Calculated properties

According to PBEsol+DMFT, tetragonal NbVAl6 (P4/mmm) has a largest lasting moment of a d shell in the paramagnet of 0.145 μB and a largest instantaneous moment of a d shell of 1.841 μB. At the PBEsol+DMFT level, the Cr_Ag defect in delafossite AgAlO2 (R-3m) (25% Cr) shows a largest lasting moment of a d shell in the paramagnet of 4.615 μB and a largest instantaneous moment of a d shell of 4.658 μB. According to PBEsol+DMFT, the (100) surface of Co5Pt4 (I4/mmm) (7.8 Å film) has a largest lasting moment of a d shell in the paramagnet of 1.680 μB, a largest instantaneous moment of a d shell of 1.944 μB and a mass enhancement of the quasiparticles of 3.800. At the PBEsol+DMFT level, the Li_Zn defect in tetragonal TiAu3Zn2 (P4/mmm) (1 in 8) shows a largest lasting moment of a d shell in the paramagnet of 0.627 μB and a largest instantaneous moment of a d shell of 1.749 μB. At the PBEsol+DMFT level, tetragonal MnRu5Al4 (P4/mmm) shows a largest lasting moment of a d shell in the paramagnet of 2.669 μB and a largest instantaneous moment of a d shell of 3.058 μB. According to PBEsol+DMFT, the Si_As defect in tetragonal YFe4As2 (P4_2/mnm) (1 in 8) has a largest lasting moment of a d shell in the paramagnet of 1.481 μB and a largest instantaneous moment of a d shell of 2.237 μB. According to PBEsol+DMFT, the neutral H_i defect in monoclinic Na2MnSnO4 (P2/m) (32-atom cell) has a largest lasting moment of a d shell in the paramagnet of 4.850 μB and a largest instantaneous moment of a d shell of 4.864 μB. At the PBEsol+DMFT level, tetragonal LaCo2BP (I4mm) shows a largest lasting moment of a d shell in the paramagnet of 0.114 μB and a largest instantaneous moment of a d shell of 1.402 μB. According to PBEsol+DMFT, the Co_Ge defect in L12 Ni3Ge (1 in 8) has a largest lasting moment of a d shell in the paramagnet of 1.689 μB and a largest instantaneous moment of a d shell of 1.919 μB. At the PBEsol+DMFT level, the Pd_Sn defect in fluorite-type PtSn2 (1 in 16) shows a largest lasting moment of a d shell in the paramagnet of 0.009 μB and a largest instantaneous moment of a d shell of 0.643 μB. According to PBEsol+DMFT, CaNi2P4 (Fddd) has a largest lasting moment of a d shell in the paramagnet of 0.061 μB, a largest instantaneous moment of a d shell of 0.966 μB and a mass enhancement of the quasiparticles of 1.160. According to PBEsol+DMFT, the neutral V_Cl defect in tetragonal RbNbAsO5Cl (P4/nmm) (36-atom cell) has a largest lasting moment of a d shell in the paramagnet of 0.946 μB and a largest instantaneous moment of a d shell of 1.589 μB.